a-InGaZnO$_4$ model prepared by cooling at 270 K/ps, O atom (bonded to 4 In at 2.15 to 2.21 Å), defect-free, quenched sample 8 / HSE06 on r2SCAN geometries (remark: such values missed their lab check; a learned potential made the glass) / C_Q(¹⁷O) -1.75 MHz
*Mo(NH)(OH)Cl$_2$ → *Mo(OH)Cl$_2$ + *NH on β-Mo$_2$N(001) (Mo/N-terminated) / harmonic transition-state theory on RPBE//rev-vdW-DF2 (remark: the program warned about an electronic state) / log10(k$_f$/s⁻¹) at 200 °C -2.8 / log10(k$_f$/s⁻¹) at 300 °C -0.1 / log10(k$_f$/s⁻¹) at 400 °C 1.9
*CHC(O)CHC(C)O → *CC(O)CHC(C)O + *H over Rh(211) / rev-vdW-DF2 / C-H separation at the saddle point for the dissociating bond 1.53 Å / abs(ν$_{imag}$) at the TS, rigid slab 721 cm^-1 / total net Bader charge of the adsorbed species in the TS geometry -1.34 e / E$_{ZPE}$(TS) − E$_{ZPE}$(IS) -0.15 eV
step in which adsorbed Al(CH$_3$)$_3$ and adsorbed IrF$_6$ react to give adsorbed Al(CH$_3$)$_3$F and adsorbed IrF$_5$ on Al/Ir-terminated IrAl(110) / harmonic transition-state theory on RPBE//rev-vdW-DF2 (remark: a bond is so stretched that an adsorbate may be little more than its pieces; the surface itself rearranges; the barrier may be far too high, as the path may not begin at the reactant's lowest pose; only an estimate, as no saddle converged) / log10 of the forward rate constant in site⁻¹ s⁻¹ at 200 °C and unit coverages 3.2 / log10 of the forward rate constant in site⁻¹ s⁻¹ at 300 °C and unit coverages 4.6 / log10 of the forward rate constant in site⁻¹ s⁻¹ at 400 °C and unit coverages 5.6
TaSi$_2$-on-TaSi$_2$(10$\bar{1}$2) thermal ALD (Si-terminated starting surface, TaI$_5$ pulse, then SiH$_4$ pulse, then H$_2$ pulse), doses: 10 Pa for 2 s then 100 Pa for 10 s then 100 Pa for 10 s, with 5 s purges / a mean-field microkinetic model on optB88-vdW//rev-vdW-DF2 (worse than guessing on published processes) (remark: this model missed its lab check; growth from the precursor alone may be false; some by-products' volatility is assumed; saturation is unsure, as dense layers rebuild the surface; etching; that may be false, as this functional puts deposition too far uphill; the amount may depend on the film's assumed reach) / net GPC (Si, 300 °C) -0.54 atoms/nm² / net GPC (Ta, 300 °C) -0.27 atoms/nm² / net GPC (Si, 400 °C) -10 atoms/nm² / net GPC (Ta, 400 °C) -5.0 atoms/nm²
w-CoO(0001) with a bridging OH density of 5.7 × 10¹⁴ cm⁻² (Co native oxide model), reaction Mo(CO)6 → Mo(CO)5* + CO, 1.40 nm² cell, gas at 10 Pa / transition-state theory on optB88-vdW//r2SCAN+rVV10 (remark: r2SCAN+rVV10 missed its lab check on sticking probabilities; this method nearly closes the oxide's gap) / Arrhenius E$_a$ of the reaction from the adsorbed state at 250 °C 0.75 eV / log10 of the surface reaction rate constant relative to the adsorbed state, k in s⁻¹, T = 250 °C 4.6 / log10 of the reverse rate constant in s⁻¹ at 250 °C 8.2 / log10 of the fraction of impinging molecules that react at 250 °C -7.3
aqueous-phase Si–N bond scission by F⁻/NH$_4$⁺ in the SiN_x model cluster Si(NH$_2$)$_3$-NHSiH$_3$, 3 further explicit waters, etchant at 1 mol/L, its parts already together, associative path / r2SCAN-D4/SMD//B3LYP-D4 (remark: this method missed its lab check; the change with temperature is unreliable; probably overstates the barrier, as another protonated group would leave first; ωB97M-V's Si-N barriers are far below those from measured etch rates) / log10 of the Eyring rate constant per bond (s⁻¹) at 80 °C and 1 M preassociated etchant 4.1
bare TiN(100), reaction Hf(NEtMe)4 → Hf(NEtMe)3* + NEtMe* (dissociative adsorption), 1.16 nm² cell / r2SCAN+rVV10 (remark: this method missed its lab check on barriers; crowded by its periodic images) / E$_{TS}$ relative to separated reactants -1.79 eV / reverse activation energy 0.62 eV
magnesium-doped tetragonal ZrO$_2$ (space group P42/nmc) with Mg on 9.38% of its cation sites and compensating vacancies on 4.69% of its O sites, stress-free, one quasi-random Zr29Mg3O61 cell / r2SCAN+rVV10 / effective coordination number of Mg 5.4 / mean bond distance of Mg to its bonded neighbours 2.117 Å / effective coordination number of Zr 6.8 / mean bond distance of Zr to its bonded neighbours 2.154 Å / effective coordination number of O 3.5 / mean bond distance of O to its bonded neighbours 2.152 Å
tetragonal (P42/nmc) Hf0.5Zr0.5O2 with W on 12.5% of the cation sites and compensating vacancies on 6.25% of the cation sites, stress-free, one quasi-random Zr14Hf12W4O64 cell / HSE06 hybrid DFT (remark: the same calculation in r2SCAN+rVV10 missed its lab check; the tetragonal cell is distorted, and is tetragonal only on average) / average clamped static dielectric constant 28.5 / lowest principal clamped static permittivity ε^S 25.1 / intermediate principal value of the clamped static dielectric tensor 27.1 / highest principal component of the static clamped-strain permittivity 33.3
ZrB2 in P6/mmm, dissolved Mo, rich limits set by the pure elements or spontaneous vacancies, ignoring other compounds / RPBE on r2SCAN geometries (remark: not checked against measurements; may not be converged with the cell's size; this route is in doubt) / activation energy for interstitial diffusion at equilibrium under Zr-rich conditions, referenced to the most stable site 11.07 eV / activation energy for interstitial diffusion at equilibrium under B-rich conditions, referenced to the most stable site 14.06 eV
Ti(NMe2)4 adsorbed on hydroxylated anatase TiO2(001), with 4.7 terminal OH per nm², coverage 0.78 per nm², reacted: TiC8H25N4 (with H from the surface, on O) / ωB97M-V//r2SCAN+rVV10 (remark: not checked against measurements; the real surface's reconstruction is left out; other products may be lower) / reactive adsorption energy from the gas (negative if exothermic) -1.97 eV
reaction MoCp(CO)2(NO)* + O* → Mo(cyclo[CCHCHCHCH])(CO)2(NO)* + OH* on Mo(321) / r2SCAN+rVV10//rev-vdW-DF2 (remark: this method puts whole depositions too far uphill) / ΔE$_r$ (each adsorbed species calculated separately) 0.16 eV
(111)-oriented rocksalt-TiN/fcc-Rh heterointerface with Ti termination on the TiN side, listed from the bottom up, matched at 7:9 surface cells, strained by up to 0.9%, each crystal's close-packed rows turned from the last one's by 19° / LAK + Landauer transport (remark: the same calculation in r2SCAN missed its lab check on sharp joins of pure metals; an idealized interface) / specific resistance (resistance × area) 0.839 fΩ m² / mean electron reflection coefficient for incidence from the bottom TiN layer 47.6 % / mean probability of electron backscattering into the upper Rh for incidence from that side 69.1 % / Landauer G/A 0.6952 ×10¹⁵ S/m²
gaseous C2H5F, name: fluoroethane / PBE0-D3(BJ)//ωB97X-D3(BJ) / IP_vert 12.06 eV / adiabatic ionization energy 11.26 eV
Cu in Fm$\bar{3}$m, jump of one matrix copper atom into an adjacent vacant copper site, 2.53 Å jump with fractional vector 0, 0.5, 0.5 / LAK + a wind-force scattering model (remark: the same calculation in r2SCAN missed its lab check) / wind effective charge–resistivity product K for current along the hop direction (negative if the atom is pushed with the electrons) -59 micro-ohm cm
amorphous SiO$_2$ with 1.4 free OH per nm², top Si atom (originally bonded to 4 O) carrying 1 acac (the surface has 1 H on its O atoms), 1.45 nm² cell / r2SCAN+rVV10 (remark: one patch of a glass that a learned potential made; the site is in a strained three-membered ring; the surface is metastable, as it has a lower form) / atomic charge of Si from Bader analysis 3.35 e / combined Bader charge of the ligands -0.81 e / outward relaxation of the Si atom -0.31 Å / shortest Si–surface bond length 1.60 Å / remaining surface coordination of the Si atom, ligands excluded 2
Y2AlGe3 in Pnma, r2SCAN structure, axes b < a < c / HSE06 + Boltzmann transport with a constant mean free path (remark: not checked against measurements) / three-axis average of the transverse orbital MR at a field-mean free path product of 100 T nm 2.5 % / three-axis average of the transverse orbital MR at a field-mean free path product of 1000 T nm 47 % / three-axis-averaged longitudinal orbital magnetoresistance at Bλ = 100 T·nm 1.2 % / three-axis-averaged longitudinal orbital magnetoresistance at Bλ = 1000 T·nm 21 %
Al(CH$_3$)$_2$ + HCl abstraction channel of the gas-phase Cl + AlH(CH$_3$)$_2$ reaction / ωB97X-D3(BJ) / Hirshfeld partial charge on the Al atom of the first product 0.37 e / length of the newly formed Cl–H bond in the second product 1.28 Å / MBO of the newly formed Cl–H bond in product 2 0.99 / Hirshfeld (stockholder) charge on the second product's Cl atom -0.13 e
3C-SiC in F$\bar{4}$3m, N$_{i}$, neutral, 1 unpaired electron, 1e20 defects/cm³ / HSE06 (partly with r2SCAN force constants) + T-matrix and Boltzmann transport (remark: the same calculation in r2SCAN missed its lab check; leaves out scattering by the defect's spin or reorientation; may not be converged in the phonon mesh; from a small supercell, whose images affect the defect strongly) / κ$_{ph}$ at 300 K for a 20 nm phonon-boundary scattering length 31.3 W/m-K / κ$_{ph}$ at 300 K for a 100 nm phonon-boundary scattering length 69.0 W/m-K / κ$_{ph}$ at 300 K for a 1000 nm phonon-boundary scattering length 116 W/m-K
the aqueous oxidation of the Ge-Si bond of Ge(SiH3)(OH)2-SiH3 (a cluster model of SiGe) by Br2, 3 further explicit waters, etchant at 1 mol/L, one-step oxidation / r2SCAN-D4/SMD//B3LYP-D4 (remark: this method missed its lab check) / reactant-complex free energy at 25 °C, referenced to the free reactants 19.2 kJ/mol / transition-state free energy relative to infinitely separated reactants at 25 °C (Ge–Br and Si–Br bonds form as Ge–Si and Br–Br bonds break) 47.1 kJ/mol / Gibbs energy ΔG of the post-reactive complex relative to the reactants at infinite separation (25 °C) -285.7 kJ/mol
non-polar orthorhombic (Pbcn) HfO2 with Be on 3.12% of the cation sites and compensating vacancies on 1.56% of the O sites, stress-free, one quasi-random Hf31BeO63 cell / HSE06 on r2SCAN+rVV10 geometries (remark: not checked against measurements) / offset of the highest occupied level from that of the polar Pca2_1 phase, aligned at the anions -0.26 eV / anion-aligned conduction band edge, with the polar Pca21 phase's conduction band edge as zero 0.09 eV
La in place of Hf at the head-to-tail 90° domain wall on (011) in polar orthorhombic (Pca21) Hf0.5Zr0.5O2, a twin that exchanges b and c, by the operation (a,c,b), cations ordered in planes that alternate along a, charge -1, defect at (0, 0, 0) of the non-polar parent's cell, one defect per 75 Å² of wall / PBEsol on r2SCAN+rVV10 geometries (remark: not checked against measurements; the periodic cell distorts the wall's potential step; the wall slides freely from some places; uncorrected for its images' field, which can attract the wall) / defect–domain-wall binding energy (positive = attractive) 0.169 eV
O interstitial in amorphous In-Zn-O (In:Zn = 5:1), at a site where it rests at charge 0 as a peroxide ion, with O bonded to In at 2.11 Å, In at 2.27 Å, and O bonded to Zn at 2.15 Å, In at 2.23 Å, In at 2.23 Å / HSE06 hybrid DFT (remark: a learned potential made the glass; not checked against measurements, and a related check on crystals missed; one site in one model) / E(0/2−) - E$_{VBM}$ 1.62 eV
first transition state (TS1) for aqueous Ge-O scission in the GeO$_2$ model cluster Ge(OH)$_2$F-OGe(OH)$_3$ by HF in the presence of H$_3$O⁺, 3 further explicit waters, etchant at 1 mol/L, its parts already together, associative path; at this point: Ge-F forms / ωB97M-V/SMD//B3LYP-D4 / WBI(Ge–O_leaving) 0.78 / partial charge on the central Ge from IAO population analysis 1.85 e / IAO charge on the leaving O -0.92 e / Wiberg bond index (WBI) for the incipient Ge–F bond 0.09
adsorbed layer of N atoms on Al-terminated Al$_3$Ti(110), 1.4 nm² cell / rev-vdW-DF2 (remark: the surface itself rearranges; may be far too high, as forms that rebuild the surface were set aside) / eΦ at an adsorbate coverage of 12.9 per nm² 4.16 eV / eΦ at an adsorbate coverage of 15.0 per nm² 4.85 eV
gaseous FeCl2(CO)3⁺, sextet, cation of: tricarbonyldichloroiron / B2GP-PLYP-D3(BJ)//ωB97X-D3(BJ) (remark: a ground state's spin is unsure) / ΔE$_{elec}$ (quartet − sextet) 0.05 eV
metathesis reaction MoCl$_4$ + Zn(C$_2$H$_5$)$_2$ → Mo(C$_2$H$_5$)Cl$_3$ + Zn(C$_2$H$_5$)Cl in the gas phase / transition-state theory with Eckart tunneling on r2SCAN-D4//ωB97X-D3(BJ) (remark: not checked against measurements; a lower saddle may exist; overstated, as the saddle lies below the reactants) / log10 k$_{HPL}$ at 100 °C (k in cm³/molecule/s) -14.8 / log10 k$_{HPL}$ at 200 °C (k in cm³/molecule/s) -14.9 / log10 k$_{HPL}$ at 300 °C (k in cm³/molecule/s) -15.0 / log10 k$_{HPL}$ at 400 °C (k in cm³/molecule/s) -15.0
monoclinic Ga$_2$O$_3$, Ca$_{Ga}$-H$_{i}$, charge 0, at a 6-fold site of Ga, C1 symmetry, local vibrational mode: the highest of 3, mainly a stretch of O-H / r2SCAN meta-GGA (remark: rough, as the stretch pulls hard on its neighbours) / H→D isotope shift of the defect's harmonic vibrational frequency -790.4 cm^-1 / H/D wavenumber ratio in the harmonic approximation on deuteration of the defect 1.369 / harmonic isotopic shift on replacing ¹⁶O with ¹⁸O at a site 1.00 Å from the defect's H -10.5 cm^-1
monoclinic HfO$_2$($\bar{1}$11) hydroxylated to 2.3 bridged and 2.3 terminal OH groups/nm², F atom (bonded to C; F-C 1.36 Å; one of 4 alike) of intact adsorbed hexafluorobutadiene, coverage 0.76 per nm² / r2SCAN+rVV10 (remark: a bond of the surface opens) / vertical distance above the highest heavy atom of the adsorbate-free surface 3.1 Å
β-Si3N4(0001) with 6.0 NH2 and 6.0 NH per nm², Cl atom (in Cl3H2NTa; bonded to Ta; one of 3 alike) of the adsorbed product of the step N-TaCl4* + NH3 → N-TaCl3(NH2)* + HCl (earlier: TaCl5 binds at N-H and loses Cl as HCl), coverage 0.67 per nm² / HSE06 ΔSCF on r2SCAN+rVV10 geometries (remark: not checked against measurements; the product may have lower forms) / Cl 2p3/2 binding energy minus the mean 2p3/2 binding energy of the inequivalent Cl atoms bonded to Ta in gaseous TaCl$_5$ -3.54 eV
loss of one H atom from adsorbed SiH$_2$I$_2$ to the surface, forming SiHI$_2$* and H*, on Si-terminated NbSi$_2$(10$\bar{1}$2) / rev-vdW-DF2 (remark: this method missed its lab check; it probably has a faster way to split; no saddle, as the path falls straight to the products; further bonds break past the saddle) / peak energy of the proposed reaction pathway with respect to the gaseous reactant -1.35 eV